First-principles data

Crystal; Space group; Case; Functional; Remark; Result
rhombohedral Ge4SSe2Te; R3m, rhombohedral; -; HSE06; -; V/N 24 A^3/atom
tetragonal Bi2Ca2SeSr2; I4/mmm, tetragonal; -; r²SCAN; -; formation energy from the elements -1.4 eV per atom
CH7P7O4; Pc; -1% biaxial strain in the (100) plane; rVV10; doubtful; directional harmonic mean hole mass ⟨1/m_h*⟩⁻¹ 1.573 m₀
orthorhombic In2O5Pb2; Immm, orthorhombic; -; TPSS; -; theoretical minimum vertical band gap 1.168 eV